{"formula": "TlInS₂-III", "xc": "r2SCAN+rVV10", "enthalpy of formation [eV atom⁻¹]": -0.7}
{"formula": "Cs₂PbO₂F₂", "sg": "#139", "xc": "r2SCAN+rVV10", "enthalpy of formation [eV atom⁻¹]": -2.0}
{"formula": "YPtGe", "sg": "Imm2", "xc": "GGA-PBEsol", "enthalpy of formation [eV atom⁻¹]": -1.2}
{"formula": "Ho₂MgSi₂", "sg": "#127", "xc": "GGA-PBE", "enthalpy of formation [eV atom⁻¹]": -0.7}